Calculated properties

## Ta(CH₃O)Br₄ + CH₃OH → Ta(CH₃O)₂Br₃ + HBr (gas-phase protonolysis)
transition-state theory with Eckart tunneling on PW6B95-D3(BJ)//ωB97X-D3(BJ) results
remark: the same calculation in ωB97M-V missed its lab check on rates; overstated, as the saddle lies below the reactants
log10 of the rate constant in cm³ molecule⁻¹ s⁻¹ (100 °C, high-pressure limit): -14.4
log10 of the rate constant in cm³ molecule⁻¹ s⁻¹ (200 °C, high-pressure limit): -14.5
log10 of the rate constant in cm³ molecule⁻¹ s⁻¹ (300 °C, high-pressure limit): -14.5
log10 of the rate constant in cm³ molecule⁻¹ s⁻¹ (400 °C, high-pressure limit): -14.5

## the gas-phase protolysis Ru(OH)2F3 + H2O → Ru(OH)3F2 + HF
transition-state theory with Eckart tunneling on CCSD(T)//ωB97X-D3(BJ) results
remark: the same calculation in ωB97M-V missed its lab check on rates; its basis overbinds saddles with such heavy atoms, so the barrier is probably too low
log10 of the rate constant in cm³ molecule⁻¹ s⁻¹ (100 °C, high-pressure limit): -14.2
log10 of the rate constant in cm³ molecule⁻¹ s⁻¹ (200 °C, high-pressure limit): -14.1
log10 of the rate constant in cm³ molecule⁻¹ s⁻¹ (300 °C, high-pressure limit): -14.0
log10 of the rate constant in cm³ molecule⁻¹ s⁻¹ (400 °C, high-pressure limit): -13.9

## the gas-phase insertion SiH(CH3)3 + SiCl2 → CH3Si(CH3)2SiHCl2
transition-state theory with Eckart tunneling on CCSD(T)//ωB97X-D3(BJ) results
remark: the same calculation in ωB97M-V missed its lab check on rates; may be far slower at low pressure
log10 of the rate constant in cm³ molecule⁻¹ s⁻¹ (100 °C, high-pressure limit): -22.3
log10 of the rate constant in cm³ molecule⁻¹ s⁻¹ (200 °C, high-pressure limit): -20.7
log10 of the rate constant in cm³ molecule⁻¹ s⁻¹ (300 °C, high-pressure limit): -19.6
log10 of the rate constant in cm³ molecule⁻¹ s⁻¹ (400 °C, high-pressure limit): -18.8

## gas-phase ligand exchange between ReF₆ and AlCl₃ to form ReClF₅ and AlCl₂F
transition-state theory with Eckart tunneling on r2SCAN-D4//ωB97X-D3(BJ) results
remark: not checked against measurements; overstated, as the saddle lies below the reactants; strong spin-orbit coupling is left out
log10 of the rate constant in cm³ molecule⁻¹ s⁻¹ (100 °C, high-pressure limit): -13.8
log10 of the rate constant in cm³ molecule⁻¹ s⁻¹ (200 °C, high-pressure limit): -14.0
log10 of the rate constant in cm³ molecule⁻¹ s⁻¹ (300 °C, high-pressure limit): -14.2
log10 of the rate constant in cm³ molecule⁻¹ s⁻¹ (400 °C, high-pressure limit): -14.3

## the gas-phase oxidative addition Mo(EtCp)2 + H2 → MoH2(EtCp)2
transition-state theory with Eckart tunneling on PW6B95-D3(BJ)//ωB97X-D3(BJ) results
remark: the same calculation in ωB97M-V missed its lab check on rates; needs a change of spin, so may be far slower; may be far slower at low pressure; a path in another spin may be far faster
log10 of the rate constant in cm³ molecule⁻¹ s⁻¹ (100 °C, triplet path, high-pressure limit): -22.2
log10 of the rate constant in cm³ molecule⁻¹ s⁻¹ (200 °C, triplet path, high-pressure limit): -19.9
log10 of the rate constant in cm³ molecule⁻¹ s⁻¹ (300 °C, triplet path, high-pressure limit): -18.3
log10 of the rate constant in cm³ molecule⁻¹ s⁻¹ (400 °C, triplet path, high-pressure limit): -17.3

## gas-phase addition MoO2Br2 + SiCl(CH3)3 → MoO(Si(CH3)3(O))Br2Cl
transition-state theory with Eckart tunneling on PW6B95-D3(BJ)//ωB97X-D3(BJ) results
remark: not checked against measurements; may be far slower at low pressure
log10 of the rate constant in cm³ molecule⁻¹ s⁻¹ (100 °C, high-pressure limit): -27.0
log10 of the rate constant in cm³ molecule⁻¹ s⁻¹ (200 °C, high-pressure limit): -24.6
log10 of the rate constant in cm³ molecule⁻¹ s⁻¹ (300 °C, high-pressure limit): -23.0
log10 of the rate constant in cm³ molecule⁻¹ s⁻¹ (400 °C, high-pressure limit): -21.9

## SiH₂Cl₂ + HBr → SiHBrCl₂ + H₂ (gas-phase protonolysis)
transition-state theory with Eckart tunneling on PBE0-D3(BJ)//ωB97X-D3(BJ) results
remark: the same calculation in ωB97M-V missed its lab check on rates
log10 of the rate constant in cm³ molecule⁻¹ s⁻¹ (100 °C, high-pressure limit): -31.4
log10 of the rate constant in cm³ molecule⁻¹ s⁻¹ (200 °C, high-pressure limit): -27.5
log10 of the rate constant in cm³ molecule⁻¹ s⁻¹ (300 °C, high-pressure limit): -24.9
log10 of the rate constant in cm³ molecule⁻¹ s⁻¹ (400 °C, high-pressure limit): -23.0

## gas-phase abstraction Al(CH3CH(CH3)O)(CH3)2 + NH2 → Al(CH3CH(CH3)O)(CH2)(CH3) + NH3
transition-state theory with Eckart tunneling on ωB97M-V//ωB97X-D3(BJ) results
remark: overstated, as the saddle lies below the reactants
log10 of the rate constant in cm³ molecule⁻¹ s⁻¹ (100 °C, high-pressure limit): -11.8
log10 of the rate constant in cm³ molecule⁻¹ s⁻¹ (200 °C, high-pressure limit): -12.3
log10 of the rate constant in cm³ molecule⁻¹ s⁻¹ (300 °C, high-pressure limit): -12.5
log10 of the rate constant in cm³ molecule⁻¹ s⁻¹ (400 °C, high-pressure limit): -12.7